Simulation summary

compound & symmetry & system & method & density of states within about 0.2 eV of the Fermi level [states/eV per atom] & mean Fermi velocity [10⁵ m/s] & Drude plasma energy (mean over directions) [eV] & Drude plasma energy (in the basal plane) [eV] & Drude plasma energy (along c) [eV] & resistivity times mean free path, ρλ (mean over directions) [10⁻¹⁶ Ω m²] \\
\hline
Hf2GaN & R3m, #160 & pressurized to 10 GPa & DFT (r2SCAN) & 0.313 & 5.637 & 4.484 & 4.925 & 3.436 & 15.45 \\